Relaxed structures from a DFT study of Te on P's site next to interstitial H in GaP (F-43m)

They can include metastable forms, forms that only their symmetry keeps from distorting, and reference structures, such as a clean host or a free molecule. Many lattices were held, and may come from another functional. Learned potentials proposed many of the starting structures, and made any amorphous part.

A supercell with the defect (32 Ga, 1 H, 31 P and 1 Te atoms), relaxed in r2SCAN:
65
Lattice="0 0 10.9039 0 10.9039 0 -10.9039 0 0" pbc="T T T"
Ga -5.463 5.45 0.002
Ga -2.724 8.189 0.002
P -9.479 1.301 1.287
P -4.116 1.336 1.362
P -6.814 4.087 1.365
P -9.513 6.842 1.361
P -4.105 6.831 1.353
P -6.798 9.524 1.366
P -1.361 9.54 1.365
Te -1.244 3.971 1.482
Ga -5.45 2.727 2.727
Ga -8.162 5.47 2.724
Ga -5.454 8.18 2.73
Ga -0.001 8.175 2.726
Ga -8.163 10.889 2.728
Ga -2.744 10.888 2.724
Ga -2.832 5.557 2.827
Ga -10.436 2.258 3.194
H -9.499 1.322 4.13
P -6.792 1.365 4.088
P -4.116 4.092 4.116
P -6.804 6.821 4.093
P -1.366 6.841 4.116
P -9.543 9.517 4.087
P -4.095 9.53 4.093
P -1.439 1.301 4.151
P -9.48 4.165 4.151
Ga -5.45 0.003 5.449
Ga -8.181 8.175 5.449
Ga -8.163 2.723 5.467
Ga -2.744 2.728 5.468
Ga -5.47 5.456 5.473
Ga -0.003 5.47 5.469
Ga -2.73 8.195 5.473
Ga -10.901 10.888 5.468
P -9.543 1.364 6.839
P -4.095 1.359 6.826
P -6.798 4.086 6.832
P -1.361 4.087 6.816
P -9.537 6.821 6.826
P -4.09 6.816 6.818
P -6.817 9.543 6.813
P -1.36 9.523 6.833
Ga -8.181 0.003 8.181
Ga -5.454 2.722 8.176
Ga -0.001 2.726 8.18
Ga -8.156 5.456 8.161
Ga -2.724 5.45 8.168
Ga -10.9 8.179 8.176
Ga -5.455 8.181 8.175
Ga -2.73 10.883 8.161
P -1.366 1.336 9.515
P -6.804 1.359 9.535
P -9.513 4.091 9.514
P -4.104 4.099 9.526
P -6.812 6.816 9.54
P -1.373 6.83 9.526
P -9.537 9.53 9.535
P -4.09 9.538 9.54
Ga -2.831 2.625 10.8
Ga -10.801 5.557 10.799
Ga -8.161 2.728 10.886
Ga -8.156 8.195 10.9
Ga -5.469 10.884 10.901
Ga -0.003 10.887 10.886

A supercell with the defect (32 Ga, 1 H, 31 P and 1 Te atoms), relaxed in HSE06:
65
Lattice="0 0 10.9039 0 10.9039 0 -10.9039 0 0" pbc="T T T"
Ga -5.462 5.45 0.002
Ga -2.724 8.188 0.002
P -9.482 1.304 1.287
P -4.115 1.337 1.362
P -6.814 4.087 1.365
P -9.515 6.84 1.361
P -4.104 6.83 1.352
P -6.799 9.525 1.365
P -1.361 9.54 1.365
Te -1.243 3.969 1.483
Ga -5.45 2.725 2.727
Ga -8.161 5.468 2.723
Ga -5.454 8.18 2.73
Ga 0.001 8.175 2.727
Ga -8.165 10.891 2.729
Ga -2.742 10.887 2.723
Ga -2.828 5.554 2.825
Ga -10.433 2.256 3.196
H -9.492 1.315 4.137
P -1.438 1.304 4.148
P -6.794 1.365 4.088
P -4.114 4.091 4.115
P -9.482 4.165 4.148
P -6.805 6.821 4.092
P -1.365 6.84 4.115
P -9.543 9.519 4.087
P -4.095 9.531 4.092
Ga -5.449 0.003 5.449
Ga -8.181 8.175 5.449
Ga -8.165 2.723 5.465
Ga -2.742 2.729 5.469
Ga -5.468 5.455 5.472
Ga -0.003 5.468 5.469
Ga -2.729 8.194 5.472
Ga -10.901 10.891 5.465
P -9.543 1.365 6.837
P -4.095 1.36 6.825
P -6.799 4.087 6.83
P -1.361 4.087 6.816
P -9.538 6.821 6.825
P -4.09 6.816 6.817
P -6.817 9.543 6.813
P -1.361 9.525 6.831
Ga -8.181 0.003 8.181
Ga -5.454 2.722 8.176
Ga 0 2.725 8.181
Ga -2.724 5.45 8.168
Ga -8.158 5.455 8.162
Ga -10.9 8.18 8.176
Ga -5.455 8.181 8.175
Ga -2.729 10.884 8.162
P -1.366 1.337 9.516
P -6.805 1.36 9.535
P -9.515 4.091 9.516
P -4.104 4.1 9.526
P -6.812 6.816 9.54
P -1.374 6.83 9.526
P -9.538 9.531 9.535
P -4.09 9.539 9.54
Ga -2.829 2.627 10.802
Ga -10.805 5.554 10.802
Ga -8.161 2.729 10.887
Ga -8.158 8.194 10.9
Ga -5.468 10.884 10.901
Ga -0.003 10.887 10.888

A supercell with the defect (32 Ga, 1 H, 31 P and 1 Te atoms), relaxed in PBEsol:
65
Lattice="0 0 10.9039 0 10.9039 0 -10.9039 0 0" pbc="T T T"
Ga -5.463 5.451 0.001
Ga -2.725 8.189 0.001
P -9.48 1.302 1.286
P -4.115 1.337 1.361
P -6.814 4.087 1.365
P -9.515 6.841 1.36
P -4.103 6.829 1.351
P -6.798 9.524 1.363
P -1.361 9.54 1.365
Te -1.225 3.951 1.501
Ga -5.449 2.726 2.726
Ga -8.161 5.471 2.722
Ga -5.453 8.179 2.728
Ga 0 8.175 2.726
Ga -8.163 10.889 2.726
Ga -2.745 10.887 2.723
Ga -2.826 5.552 2.823
Ga -10.431 2.253 3.199
H -9.482 1.304 4.147
P -6.797 1.366 4.085
P -4.115 4.092 4.115
P -6.805 6.823 4.092
P -1.366 6.841 4.115
P -9.545 9.522 4.085
P -4.097 9.531 4.092
P -1.439 1.301 4.151
P -9.48 4.166 4.15
Ga -5.452 0.005 5.447
Ga -8.183 8.178 5.447
Ga -8.163 2.726 5.467
Ga -2.745 2.729 5.469
Ga -5.469 5.457 5.471
Ga -0.004 5.471 5.469
Ga -2.732 8.195 5.471
Ga 0 10.888 5.468
P -9.545 1.367 6.834
P -4.097 1.36 6.825
P -6.798 4.089 6.832
P -1.361 4.087 6.816
P -9.538 6.823 6.825
P -4.091 6.817 6.817
P -6.818 9.544 6.812
P -1.363 9.523 6.833
Ga -8.183 0.005 8.178
Ga -5.453 2.724 8.177
Ga 0 2.726 8.181
Ga -8.159 5.458 8.161
Ga -2.725 5.451 8.167
Ga -10.902 8.178 8.178
Ga -5.456 8.182 8.174
Ga -2.732 10.885 8.161
P -1.366 1.337 9.515
P -6.805 1.36 9.533
P -9.515 4.092 9.515
P -4.103 4.101 9.527
P -6.813 6.817 9.539
P -1.375 6.829 9.527
P -9.538 9.531 9.533
P -4.091 9.539 9.539
Ga -2.826 2.629 10.804
Ga -10.807 5.552 10.804
Ga -8.161 2.73 10.885
Ga -8.159 8.195 10.898
Ga -5.469 10.885 10.899
Ga -0.004 10.887 10.885

A supercell with the defect (32 Ga, 1 H, 31 P and 1 Te atoms), relaxed in RPBE:
65
Lattice="0 0 10.9039 0 10.9039 0 -10.9039 0 0" pbc="T T T"
Ga -5.464 5.451 0.001
Ga -2.725 8.19 0.001
P -9.482 1.304 1.28
P -4.102 6.828 1.349
P -4.116 1.338 1.36
P -6.814 4.087 1.365
P -9.516 6.842 1.36
P -6.797 9.523 1.366
P -1.361 9.54 1.365
Te -1.218 3.944 1.508
Ga -5.45 2.727 2.726
Ga -8.161 5.473 2.72
Ga -5.451 8.177 2.73
Ga -0.001 8.175 2.726
Ga -8.164 10.89 2.725
Ga -2.746 10.888 2.72
Ga -2.825 5.551 2.82
Ga -10.432 2.254 3.198
H -9.484 1.307 4.145
P -1.444 1.303 4.149
P -6.794 1.366 4.086
P -4.116 4.092 4.114
P -9.482 4.171 4.148
P -6.804 6.821 4.093
P -1.367 6.842 4.114
P -9.544 9.52 4.086
P -4.095 9.531 4.092
Ga -5.451 0.004 5.448
Ga -8.182 8.177 5.448
Ga -8.164 2.726 5.466
Ga -2.746 2.732 5.468
Ga -5.469 5.457 5.472
Ga -0.007 5.472 5.468
Ga -2.731 8.195 5.472
Ga 0 10.889 5.467
P -9.544 1.366 6.837
P -4.095 1.36 6.825
P -6.797 4.086 6.833
P -1.361 4.087 6.816
P -9.538 6.821 6.825
P -4.091 6.817 6.817
P -6.818 9.544 6.812
P -1.36 9.522 6.834
Ga -8.182 0.004 8.179
Ga -5.451 2.722 8.179
Ga -0.001 2.727 8.181
Ga -8.158 5.457 8.16
Ga -2.725 5.451 8.166
Ga -10.9 8.177 8.179
Ga -5.456 8.182 8.174
Ga -2.731 10.884 8.16
P -1.367 1.338 9.514
P -6.804 1.359 9.535
P -9.516 4.092 9.514
P -4.102 4.103 9.528
P -6.813 6.817 9.539
P -1.377 6.828 9.528
P -9.538 9.531 9.535
P -4.091 9.539 9.539
Ga -2.825 2.632 10.805
Ga -10.809 5.551 10.805
Ga -8.161 2.732 10.883
Ga -8.158 8.195 10.899
Ga -5.469 10.884 10.899
Ga -0.007 10.887 10.883
